With vdW-DF2, we obtain for Sr2TiNbO6 (space group I4/m) an E_f of -3.44 eV/atom.
Calculations on BaAlBr₆ (barium aluminum bromide) (space group Fm3̄m) (at 1.5 GPa) with DFT (r2SCAN) yield a length of lattice vector a of 11.06 Å, a mass per unit volume of 3.157 g cm⁻³, an average nearest-neighbor distance of 2.526 Å, a shortest Br nearest-neighbour distance of 2.446 Å, a longest Br–neighbour distance in the first coordination sphere of 2.446 Å and a ΔV/V0 of -6.507 %.
With PBEsol+U, we obtain for RbNiO₆I (space group P312) (at 4.5 GPa) a calculated bandgap of 1.75 eV.
Calculations on NbAu4 (space group R-3m) with PET-OMat-S (machine-learned potential) yield a mean atomic volume of 18.0 Å3/atom.
With DFT-PBEsol, we obtain for Sr2Mn4Si3Ge (space group Amm2) (at 8 GPa) a mean atomic volume of 15.9 Å3/atom.
Calculations on the Co-In-Bi compound Co₂InBi₂ (space group P2₁/m) with DFT-PBEsol yield a mass per unit volume of 11.05 g cm⁻³, an average nearest-neighbor distance of 2.625 Å, a length of lattice vector a of 5.119 Å, a length of lattice vector b of 4.089 Å, a cell parameter along the c axis of 9.397 Å and a lattice parameter β (conventional cell) of 96.06 deg.
With DFT (r2SCAN), we obtain for Mg2SnSiAs4 (space group I-4) (+1% biaxial strain in the (100) plane) a conduction-band effective mass of 0.13 m₀.
With DFT-PBEsol, we obtain for the Mn-Co-Ni compound MnCo₃Ni₁₂ (space group P4/mmm) a mean atomic volume of 10.5 Å3/atom.
With r²SCAN+rVV10, we obtain for Cr2PdTe6 (space group P-31m) a magnetic moment per atom of 0.60 μB per atom.
With r²SCAN+D3(BJ), we obtain for Sn5S6Te4 (space group P3m1) (+1.6% biaxial strain in the (0001) plane, other dimensions held) an average nearest-neighbor distance of 2.714 Å, a shortest Te nearest-neighbour distance of 2.890 Å and a longest Te–neighbour distance in the first coordination sphere of 2.898 Å.
Calculations on NaAlAs (sodium aluminum arsenide) (space group C2/m) with DFT (r2SCAN) yield a mean atomic volume of 22.0 Å3/atom.
With vdW-DF-cx, we obtain for B₃AlSb₃As (space group Pmm2) (remark: doubtful: it includes the strain energy of another functional's geometry) an E_f of 0.26 eV/atom.
With r²SCAN+rVV10, we obtain for CuGa2AlO5 (space group P3m1) an E_f of -1.94 eV/atom.
Calculations on InSbSeTe₂ (space group C2) with DFT-PBEsol yield a density of states within about 0.2 eV of the Fermi energy of 0.179 states/eV per atom.
With DFT (r2SCAN), we obtain for the Au-Ni-Sn compound Au₂NiSn (space group R3m) (+1.8% shear strain between [1-100] and [0001]) an average nearest-neighbor distance of 2.572 Å, a shortest Au nearest-neighbour distance of 2.593 Å and a longest Au–neighbour distance in the first coordination sphere of 2.994 Å.
Calculations on Ba₅SrTi₄O₁₄ (barium strontium titanium oxide) (space group Amm2) (-0.5% uniaxial strain along [001]) with DFT (r2SCAN) yield a strain energy of 0.277 meV atom⁻¹ and an axial stress under uniaxial loading (tensile positive) of -0.927 GPa.